First-principles data

[r²SCAN+U] trigonal NiO₆SrTe (#149), for T = 300 K: median speed (heat carriers along the worst direction) = 2.0 km/s, median lifetime (heat carriers along the worst direction) = 14 ps
[r2SCAN meta-GGA] monoclinic CuF₅Sc (#15), for T = 300 K: median speed (heat carriers along the best direction) = 2.8 km/s, median lifetime (heat carriers along the best direction) = 1.7 ps
[r2SCAN meta-GGA] monoclinic thallium tetrafluoroaluminate (#15), for T = 300 K: median speed (heat carriers along the worst direction) = 1.1 km/s, median lifetime (heat carriers along the worst direction) = 0.67 ps
[r2SCAN meta-GGA] orthorhombic yttrium fluorosulfide (#62), for T = 300 K: median speed (heat carriers along the worst direction) = 2.0 km/s, median lifetime (heat carriers along the worst direction) = 12 ps
[r²SCAN+rVV10] hexagonal MoSSe₃W (#187), for T = 300 K: median speed (heat carriers along the best direction) = 2.4 km/s, median lifetime (heat carriers along the best direction) = 52 ps
[r2SCAN meta-GGA] orthorhombic CrGaS₃ (#62), for T = 600 K: median speed (heat carriers along the worst direction) = 1.8 km/s, median lifetime (heat carriers along the worst direction) = 38 ps
[r2SCAN meta-GGA] triclinic I₂O₈RbV (#2), for T = 300 K: median speed (heat carriers along the worst direction) = 0.91 km/s, median lifetime (heat carriers along the worst direction) = 5.8 ps
[r2SCAN meta-GGA] O3-type NaCrS2 (R-3m), at 300 K: median speed (heat carriers along the best direction) = 2.4 km/s, median lifetime (heat carriers along the best direction) = 5.4 ps